compound & symmetry & method & remark & bulk elastic modulus [GPa] \\
\hline
Rb2PdH4 & I4/mmm & r²SCAN & - & 14 \\
AuGa2LaPt & P4/nmm & PBEsol & - & 119 \\
Al4As5In3P2 & Cm & MACE-MPA-0 (machine-learned potential) & - & 70 \\
Al3GaNi3 & R-3m & MACE-MPA-0 (machine-learned potential) & - & 140 \\
Al2Ca2MgTl4 & C2/m & MACE-MPA-0 (machine-learned potential) & - & 33 \\
Cs2Na2SeTe & P4mm & PET-OMat-S (machine-learned potential) & - & 15 \\
Ge2P3SbZn2 & C2 & LDA & - & 78 \\
CaPt3Si & I4mm & SevenNet-l3i5 (machine-learned potential) & - & 136 \\
Ru2Ni2Cu & I4/mmm & PET-OMat-S (machine-learned potential) & - & 214 \\
O6RuSnSr2 & C2/m & SevenNet-l3i5 (machine-learned potential) & - & 156 \\
CoPt4Cu7 & P2/m & MACE-MPA-0 (machine-learned potential) & - & 174 \\
Mg3HfMn2N6 & C2/m & SevenNet-l3i5 (machine-learned potential) & not the ground state & 207 \\
BiSeY & P4/nmm & PBEsol & - & 69 \\
MgY2Se3 & I4/mmm & PBEsol & - & 78 \\
K2Rh2SSe3 & Cm & r²SCAN & - & 62 \\
N4NbZr4 & I4/m & PET-MAD-S 1.6 (machine-learned potential) & - & 208 \\
Mn5Ni & P-62m & MACE-MPA-0 (machine-learned potential) & - & 127 \\
Co4NiPt5 & P4/mmm & PBEsol & - & 253 \\
Mo3Ta4 & R3m & PBEsol & - & 238 \\
Ir7NiSn4 & C2/m & SevenNet-l3i5 (machine-learned potential) & - & 197 \\
Cr3Ru & P4/mmm & PBEsol & - & 277 \\
Ga4Rh5Ta & P4/mmm & PBEsol & - & 224 \\
InNiO3 & Pnma & PBEsol & doubtful & 196 \\
Ta3AlC & Cmcm & PBEsol & - & 218 \\
GeMnY & P4/nmm & PBEsol & - & 98 \\
Bi2OSr3 & Cmcm & SevenNet-0 (machine-learned potential) & - & 28 \\
AgAl5Se8 & P-42m & PBEsol & - & 37 \\
BCo6Ti2 & Fm-3m & PBEsol & - & 224 \\
Cs2O6PdTe & P-3m1 & SevenNet-0 (machine-learned potential) & - & 27 \\
AgAuCuPd & P4mm & PBEsol & - & 163 \\
ScNi3Ga2 & P63/mmc & MACE-MPA-0 (machine-learned potential) & - & 129 \\
S5Sc5Se & C2/m & PET-OMAD-S (machine-learned potential) & - & 81 \\